## MoSeTe in R3m, sheet, 1 layer
DFT (LDA) results
remark: doubtful
ionization potential (IP): 5.0 eV

## PbO, neutral O vacancy in a sheet, 36-atom cell
DFT-HSE06 results
ionization potential (IP): 3.5 eV

## wurtzite ZnS(10-10) surface in P63mc, 6.6-Å-thick slab
HSE06@PBE results
ionization potential (IP): 6.8 eV
experiment: ZnS (phase not stated): ionisation energy 7.5 eV (photothreshold)

## 2H-InAs(10-10) surface, 15.1-Å-thick slab
TPSS results
ionization potential (IP): 4.9 eV
experiment: InAs (F-43m): ionisation energy 5.42 eV

## ordered CdSe0.4Te0.6(010) surface in Cm, 9.1-Å-thick slab
DFT (LDA) results
ionization potential (IP): 5.6 eV

## GaIn2AsSb2(010) surface in Imm2, 6.7-Å-thick slab
DFT-r2SCAN results
ionization potential (IP): 4.8 eV

## CuPt-ordered InAs0.5Sb0.5(11-20) surface in R3m, 4.5-Å-thick slab
DFT-PBEsol results
ionization potential (IP): 5.0 eV

## FeAsS in P21/c, (010) surface, 5.6 Å film
DFT-HSE06 results
remark: doubtful
ionization potential (IP): 5.3 eV

## SrBaNF(11-20) surface in R3m, 5.8-Å-thick slab
HSE06@PBE results
ionization potential (IP): 2.9 eV

## tetragonal GeS2(110) surface in I-42d, 5.9-Å-thick slab
HSE06@PBE results
ionization potential (IP): 7.4 eV

## GeMg2Se3(11-20) surface in P-3m1, 3.9-Å-thick slab
rev-vdW-DF2 results
ionization potential (IP): 5.8 eV

## wurtzite InN(10-10) surface, 12.3-Å-thick slab
PBE+D3(BJ) results
ionization potential (IP): 5.1 eV

## Y3BiO4Cl4, sheet
HSE06@PBE results
remark: doubtful
ionization potential (IP): 7.1 eV

## alpha-La2S3(010) surface, 6.1-Å-thick slab
DFT (LDA) results
ionization potential (IP): 5.2 eV

## CsCl-type CsBr(110) surface in Pm-3m, 12.0-Å-thick slab
HSE06@PBE results
ionization potential (IP): 6.1 eV
experiment: CsBr (Pm-3m): ionisation energy 7.29 eV (photoelectric threshold)

## Y2GeI2 in R-3m, two-dimensional crystal, 1-layer slab
DFT (LDA) results
ionization potential (IP): 4.7 eV

## TaScO4(001) surface in C2/m, 13.0-Å-thick slab
DFT-PBE results
ionization potential (IP): 6.7 eV

## Li2CsCl3(110) surface in Cmcm, 7.3-Å-thick slab
MS2 results
ionization potential (IP): 7.2 eV

## In3AsSb2(010) surface in Imm2, 13.5-Å-thick slab
DFT-PBEsol results
ionization potential (IP): 4.6 eV

## In3NAs2(11-20) surface in P3m1, 6.0-Å-thick slab
DFT-PBE results
ionization potential (IP): 4.8 eV

## ordered In0.5Ga0.5P(11-20) surface in P3m1, 8.0-Å-thick slab
PBE+D3(BJ) results
ionization potential (IP): 5.4 eV

## GeSiO4 in C2221, (110) surface, 5.1 Å film
DFT (LDA) results
ionization potential (IP): 8.8 eV

## ordered MoS1.5Se0.5 in Cm, two-dimensional crystal, N = 2 layers
SCAN results
remark: doubtful
ionization potential (IP): 5.9 eV

## TaInO4, (001) slab, ~8 Å thick, outermost O replaced by Se
revTPSS results
ionization potential (IP): 6.0 eV